Simulation summary

crystal	space group	theory	remark	ΔEf [eV/atom]
SnPb4S2Te3	I4mm	r²SCAN	doubtful: it includes the strain energy of another functional's geometry	-0.47